DFT results

r2SCAN+rVV10 run on monoclinic Nb5Sr4O15 in C2/m, #12 finished: reflectance contrast between polarisations at 633 nm = 3 points
DD-RSH-CAM with spin-orbit coupling run on rhombohedral ScAuS2 in R-3m, #166 finished: calculated electronic band gap = 2.5 eV
r2SCAN+rVV10 run on rhombohedral PtTi3N in R-3c, #167 finished: density ρ = 8.66 g cm⁻³, energy above the lowest-energy combination of other phases = -45 meV atom⁻¹, atomization energy per atom = 6.52 eV atom⁻¹, density of states at the Fermi level = 0.52 per eV per atom
r2SCAN+rVV10 run on tetragonal Cu5S4 in I-42m, #121 finished: compression modulus = 94 GPa